When the aqueous-phase conversion of [In(H2O)6]³⁺ to [In(H2P2O7)(H2O)5]⁺ by uptake of H2P2O7²⁻ and loss of H2O (ligand, in any protonation state: pyrophosphate) is calculated with r2SCAN-D4/SMD//B3LYP-D4 with no outer waters (remark: the same calculation in ωB97M-V/SMD missed its lab check; the method's mean absolute error on like measurements is 8.8 log units), the log10 of the binding constant at 25 °C is 18.7.
When the aqueous complexation of [Cu(NH3)2(H2O)4]²⁺ by NH3 yielding [Cu(NH3)3(H2O)2]²⁺ + 2 H2O is calculated with PBE0-D3(BJ)/SMD//B3LYP-D4 with no outer waters (remark: the same calculation in ωB97M-V/SMD missed its lab check; the method's mean absolute error on like measurements is 8.8 log units), the log10 of the binding constant at 25 °C is 7.0.
When the complexation reaction [Sc(H2O)7]³⁺ + C3H2O4²⁻ = [Sc(C3H2O4)(H2O)4]⁺ + 3 H2O in water (ligand, in any protonation state: malonate) is calculated with r2SCAN-D4/SMD//B3LYP-D4 with no outer waters (remark: the same calculation in ωB97M-V/SMD missed its lab check; the method's mean absolute error on like measurements is 8.8 log units), the log10 of the binding constant at 25 °C is 22.7.
When the aqueous equilibrium [SnF(H2O)3]⁺ + F⁻ ⇌ [SnF2(H2O)] + 2 H2O is calculated with ωB97M-V/SMD//B3LYP-D4 with 12 explicit outer waters plus a DLPNO-CCSD(T) correction found without them (remark: the same calculation in ωB97M-V/SMD missed its lab check; the method's mean absolute error on like measurements is 2.3 log units), the log10 of the binding constant at 25 °C is 5.0.
We ran r2SCAN-D4/SMD//B3LYP-D4 with 12 explicit outer waters on the aqueous equilibrium [Ga(H2O)6]³⁺ + C3H10N2 ⇌ [Ga(C3H10N2)(H2O)4]³⁺ + 2 H2O (ligand, in any protonation state: 1,3-diaminopropane) (remark: the same calculation in ωB97M-V/SMD missed its lab check; the method's mean absolute error on like measurements is 1.9 log units) and found that its log10 of the binding constant at 25 °C is 9.4.
When the aqueous complexation equilibrium Ag(H2O)5⁺ + C3H4N2 = Ag(C3H4N2)(H2O)3⁺ + 2 H2O (ligand, in any protonation state: pyrazole) is calculated with r2SCAN-D4/SMD//B3LYP-D4 with no outer waters (remark: the same calculation in ωB97M-V/SMD missed its lab check; the method's mean absolute error on like measurements is 8.8 log units; a structure keeps a stray imaginary mode), the log10 of the binding constant at 25 °C is 3.6.
We ran DLPNO-CCSD(T)/CBS//B3LYP-D4 plus ωB97M-V/SMD solvation with no outer waters on [Ga(NO3)(H2O)5]²⁺ + NO3⁻ = [Ga(NO3)2(H2O)4]⁺ + H2O (aqueous) (ligand, in any protonation state: nitrate) (remark: the same calculation in ωB97M-V/SMD missed its lab check; the method's mean absolute error on like measurements is 9.5 log units) and found that its log10 of the binding constant at 25 °C is 2.6.
We ran LC-ωPBE-D3(BJ)/SMD//B3LYP-D4 with no outer waters on the formation of dissolved [Ni(C4H4O6)(H2O)5] from [Ni(H2O)6]²⁺ and C4H4O6²⁻ in water with release of H2O (ligand, in any protonation state: L-tartrate) (remark: the same calculation in ωB97M-V/SMD missed its lab check; the method's mean absolute error on like measurements is 8.8 log units) and found that its log10 of the binding constant at 25 °C is 9.7.
We ran PBE0-D3(BJ)/SMD//B3LYP-D4 with 12 explicit outer waters on the reaction [Au(H2O)4]³⁺ + NH3 ⇌ [Au(NH3)(H2O)3]³⁺ + H2O in aqueous solution (remark: the same calculation in ωB97M-V/SMD missed its lab check; the method's mean absolute error on like measurements is 2.2 log units) and found that its log10 of the binding constant at 25 °C is 14.5.
When the complexation equilibrium [Mg(H2O)6]²⁺ + C5H7O2⁻ ⇌ [Mg(C5H7O2)(H2O)4]⁺ + 2 H2O in water (ligand, in any protonation state: acetylacetonate) is calculated with LC-ωPBE-D3(BJ)/SMD//B3LYP-D4 with no outer waters (remark: the same calculation in ωB97M-V/SMD missed its lab check; the method's mean absolute error on like measurements is 8.8 log units), the log10 of the binding constant at 25 °C is 12.9.
We ran ωB97M-V/SMD//B3LYP-D4 with no outer waters on the complexation equilibrium [Pd(H2O)4]²⁺ + C5H7O2⁻ ⇌ [Pd(C5H7O2)(H2O)2]⁺ + 2 H2O in water (ligand, in any protonation state: acetylacetonate) (remark: this method missed its lab check; the method's mean absolute error on like measurements is 8.1 log units; a structure keeps a stray imaginary mode) and found that its log10 of the binding constant at 25 °C is 27.2 and its standard Gibbs energy of reaction at 25 °C is -155.1 kJ/mol.
We ran ωB97M-V/SMD//B3LYP-D4 with no outer waters on the binding of F⁻ to [RuF5(H2O)]²⁻ in water to give [RuF6]³⁻ and H2O (remark: this method missed its lab check; the method's mean absolute error on like measurements is 8.1 log units) and found that its log10 of the binding constant at 25 °C is 5.0 and its standard Gibbs energy of reaction at 25 °C is -28.3 kJ/mol.